Simulation summary

Formula & Space group & Theory & Result \\
\hline
C6H10MnN8O & P-1 & r2SCAN+rVV10 shifted to the HSE06 gap & calculated excess of the optical onset over the energy gap 0.27 eV; lowest photon energy with direct absorption coefficient α_dir ≥ 10 μm⁻¹ 4.28 eV; 589 nm absorption coefficient due to k-conserving transitions 0.00 per μm; ideal solar cell efficiency for a 0.5 μm thick absorber with direct absorption only 6.3 % \\
scandium indium telluride ScInTe3 & Cmc21 & r2SCAN+rVV10 & single-crystal elastic constant C11 63.3 GPa; single-crystal elastic constant C12 13.5 GPa; single-crystal elastic constant C13 19.8 GPa; single-crystal elastic constant C22 34.1 GPa; single-crystal elastic constant C23 9.1 GPa; single-crystal elastic constant C33 74.3 GPa \\
Fe-Ga compound Fe3Ga2 & R-3m & DFT (r2SCAN) & free-carrier plasma energy without interband screening 3.89 eV; smallest eigenvalue of the unscreened plasma frequency tensor 3.58 eV; lowest plasmon energy ħω_pl 16.15 eV; −Re(ε)/Im(ε) at a wavelength of 633 nm 0.17; fraction of incident sunlight absorbed by an opaque specimen 40 %; luminous transmittance T_lum for a 10 nm thin film 21 % \\
calcium lanthanum palladium phosphide CaLaPd2P2 & P-3m1 & DFT (r2SCAN) & Ca 3d partial density of states at the Fermi level per eV per Ca atom 0.10; La 5d partial density of states at the Fermi level per eV per La atom 0.19; La 4f partial density of states at the Fermi level per eV per La atom 0.040; Pd 4d partial density of states at the Fermi level per eV per Pd atom 0.19; P 3p partial density of states at the Fermi level per eV per P atom 0.25 \\
Ca2Ge3 & Cmcm & DFT (r2SCAN) & volume 24.1 Å3/atom \\
Mo2Ni5Pt5 & C2/m & DFT (r2SCAN) & magnetization M 0.00 μB per atom \\
iron aluminum fluoride FeAlF5 & Immm & r2SCAN+U & avg. spin mag. moment per Fe (own + induced) 4 Bohr magnetons \\
Sc6Se2S & P21/c & DFT (r2SCAN) & calculated Eg 0.00 eV \\
Sr2PdPtGa4 & Amm2 & DFT (r2SCAN) & single-crystal elastic constant C11 88.1 GPa; single-crystal elastic constant C12 67.0 GPa; single-crystal elastic constant C13 33.9 GPa; single-crystal elastic constant C22 130 GPa; single-crystal elastic constant C23 36.1 GPa; single-crystal elastic constant C33 79.4 GPa \\
Prussian blue analogue C6CrCsMnN6 & - & DFT (r2SCAN) & avg. spin mag. moment per Mn (own + induced) 4.94 Bohr magnetons; avg. spin mag. moment per Cr (own + induced) 2.94 Bohr magnetons \\
Rb2PdPt2S4 & Fmmm & r2SCAN+rVV10 & electron effective mass along the c axis 0.62 m0; electron effective mass along b 2.0 m0; electron effective mass along a 2.5 m0 \\
vanadium carbide V7C3 & Pnma & DFT (r2SCAN) & ΔHf -0.43 eV/atom \\